{"compound": "CsReCl6 (cesium rhenium chloride)", "space_group": "R-3m", "system": "at 2 GPa", "method": "LDA", "net spin moment [Bohr magnetons per atom]": 0.25}
{"compound": "RuCo2Ni2Si10 (ruthenium cobalt nickel silicide)", "space_group": "R3m", "system": "at 3 GPa", "method": "MS-B86bl", "average volume per atom [A^3/atom]": 13.0}
{"compound": "In2Ga3Al3Sb8 (indium gallium aluminum antimonide)", "space_group": "P3m1", "method": "r2SCANh", "computed direct gap E_g,dir [eV]": 0.755}
{"compound": "In2BiSe (indium bismuth selenide)", "space_group": "R-3m", "method": "PBEsol", "K_0 [GPa]": 53}
{"compound": "rock-salt SnSe", "space_group": "Fm-3m", "method": "RPA@r2SCAN", "remark": "doubtful: it includes the strain energy of another functional's geometry", "formation energy from the elements [eV atom⁻¹]": -0.41, "experiment": "SnSe (Pnma): formation enthalpy -88.7 kJ/mol (298.15 K)"}
{"compound": "MnPd3Co3Pt intermetallic", "space_group": "P4mm", "method": "PET-OMat-S (machine-learned potential)", "formation energy from the elements [eV atom⁻¹]": -0.06}
{"compound": "Ga2Mg5Bi intermetallic", "space_group": "I4/mmm", "system": "+1.6% biaxial strain in the (001) plane", "method": "PET-OMAD-S (machine-learned potential)", "E(ε) − E(0) [meV per atom]": 1.669, "average in-plane stress (tensile positive) [GPa]": 0.744}
{"compound": "Sr2TeI2", "space_group": "R-3m", "method": "BEEF-vdW", "K_0 [GPa]": 13}